Q: What does DFT (PBEsol) give for ordered TiPtGe0.5Si0.5 (R3m)?
A: The shear modulus (Hill average) is 68.74 GPa, the Young's modulus (Hill average) is 182.1 GPa, the elastic constant C11 is 278.7 GPa and the elastic constant C12 is 128.0 GPa.

Task: estimate the DFT (PBEsol) result for cubic antiperovskite Sr3SnO.
Answer: shear modulus (Hill average) 38.26 GPa, Young's modulus (Hill average) 91.06 GPa, elastic constant C11 94.81 GPa, elastic constant C12 26.02 GPa, elastic constant C44 41.08 GPa and Poisson's ratio (Hill average) 0.190

Task: estimate the DFT (PBEsol) result for SrCaAg2As2 (P-3m1).
Answer: shear modulus (Hill average) 33.83 GPa, Young's modulus (Hill average) 85.13 GPa, elastic constant C11 139.4 GPa, elastic constant C12 60.13 GPa, elastic constant C13 28.01 GPa and elastic constant C33 66.63 GPa

Q: What does MACE-MPA-0 (machine-learned potential) give for Ti4CuZn (P4/mmm)?
A: The shear modulus (Hill average) is 46.93 GPa, the Young's modulus (Hill average) is 125.0 GPa, the elastic constant C11 is 191.0 GPa, the elastic constant C12 is 71.08 GPa, the elastic constant C13 is 112.4 GPa and the elastic constant C33 is 142.8 GPa.

Q: What does PET-MAD-S 1.6 (machine-learned potential) give for Ta4Nb3VW4Mo4 (Amm2)?
A: The shear modulus (Hill average) is 65.49 GPa, the Young's modulus (Hill average) is 174.4 GPa, the highest zone-centre vibration of the computed cell is 226.5 cm⁻¹, the energy of mixing from TaNbWMo and TaVWMo in the Cmmm structure is 9.036 meV/atom, the Poisson's ratio (Hill average) is 0.332 and the longitudinal speed of sound in a polycrystal is 4.372 km/s.

Q: What does SevenNet-l3i5 (machine-learned potential) give for CoAu5 (P4/mmm)?
A: The shear modulus (Hill average) is 18.38 GPa, the Young's modulus (Hill average) is 53.12 GPa, the elastic constant C11 is 187.8 GPa, the elastic constant C12 is 153.0 GPa, the elastic constant C13 is 153.3 GPa and the elastic constant C33 is 163.9 GPa.

Task: estimate the SevenNet-0 (machine-learned potential) result for CaYCu2Ga4 (Amm2).
Answer: shear modulus (Hill average) 18.48 GPa, Young's modulus (Hill average) 51.17 GPa, Poisson's ratio (Hill average) 0.385, longitudinal speed of sound in a polycrystal 4.019 km/s, transverse speed of sound in a polycrystal 1.741 km/s and elastic Debye temperature 222.5 K

Q: What does MACE-MPA-0 (machine-learned potential) give for Sc6Zn2Cd3Si (Amm2)?
A: The shear modulus (Hill average) is 28.09 GPa, the Young's modulus (Hill average) is 73.46 GPa, the highest zone-centre vibration of the computed cell is 245.0 cm⁻¹, the energy of mixing from Sc6Zn5Si and Sc6Cd5Si in the Cmmm structure is 21.16 meV/atom, the Poisson's ratio (Hill average) is 0.307 and the longitudinal speed of sound in a polycrystal is 4.395 km/s.

Q: What does PET-MAD-S 1.6 (machine-learned potential) give for Pd2SeS (P42)?
A: The shear modulus (Hill average) is 27.34 GPa, the Young's modulus (Hill average) is 76.03 GPa, the highest zone-centre vibration of the computed cell is 345.2 cm⁻¹, the energy of mixing from PdSe and PdS in the P42/m structure is 20.96 meV/atom, the Poisson's ratio (Hill average) is 0.390 and the longitudinal speed of sound in a polycrystal is 4.588 km/s.

Task: estimate the MACE-MPA-0 (machine-learned potential) result for Ca3Cu7MgZn (R3m).
Answer: shear modulus (Hill average) 23.98 GPa, Young's modulus (Hill average) 63.58 GPa, highest zone-centre vibration of the computed cell 268.6 cm⁻¹, energy of mixing from Ca3Cu7Zn2 and Ca3Cu7Mg2 in the R-3m structure -0.307 meV/atom, Poisson's ratio (Hill average) 0.326 and longitudinal speed of sound in a polycrystal 4.232 km/s

Task: estimate the DFT (PBEsol) result for KRhSe2 (R3m).
Answer: shear modulus (Hill average) 29.26 GPa, Young's modulus (Hill average) 75.12 GPa, elastic constant C11 115.5 GPa and elastic constant C12 44.96 GPa

Task: estimate the DFT (PBEsol) result for Ag2Cu3F8 (C2/m).
Answer: shear modulus (Hill average) 6.87 GPa, Young's modulus (Hill average) 19.39 GPa, largest spin moment on one atom 0.689 μB, Poisson's ratio (Hill average) 0.411, longitudinal speed of sound in a polycrystal 2.933 km/s and transverse speed of sound in a polycrystal 1.139 km/s